Calculated properties

- S1 Sn2 Te1 (P4/mmm), in the unit cell of Pb2TeS: DFT-PBEsol bulk modulus 37 GPa
- Sr2HfPbO6 (Fm-3m): SevenNet-l3i5 (machine-learned potential) bulk modulus 132 GPa
- Co2 Fe3 Ni1 (P2/m): MACE-MPA-0 (machine-learned potential) bulk modulus 191 GPa
- Al1 W7 (Cmmm): MACE-MPA-0 (machine-learned potential) bulk modulus 316 GPa
- K3 P1 (P63/mmc): DFT-PBEsol bulk modulus 15 GPa
- B2 AlRh (Pm-3m): BLYP bulk modulus 167 GPa
- Co1 Ge2 Ni3 Si2 (Pm): DFT-PBEsol bulk modulus 177 GPa
- Nb1 O6 Sr2 Ti1 (P4/mmm): DFT-PBEsol bulk modulus 185 GPa
- Al4 As3 P1 (Pmm2): PET-OMat-S (machine-learned potential) bulk modulus 71 GPa
- Mg1 Ti1 (Pm-3m): DFT-PBE bulk modulus 72 GPa
- β-Zr: DFT-PBEsol bulk modulus 97 GPa; vs expt.: Zr (hcp, P63/mmc): bulk modulus = 89.8 GPa (polycrystal, 298 K)
- Cd3 O8 Sc2 Sn1 (Cm): SevenNet-0+D3(BJ) (machine-learned potential) bulk modulus 98 GPa
- S2 Sn1 (Fd-3m): DFT-r2SCAN bulk modulus 46 GPa; vs expt.: S2 Sn1 (berndtite, P-3m1): bulk modulus = 29 GPa (single crystal, isothermal, linear P-V fit to 5 GPa, static compression)
- Zr3Hf (Pm-3m): PET-OMat-S (machine-learned potential) bulk modulus 86 GPa
- Al6 V1 Zr1 (P4/mmm): MACE-MPA-0 (machine-learned potential) bulk modulus 109 GPa
- Br2 Cs1 Rb1 (R-3m): DFT-PBE bulk modulus 11 GPa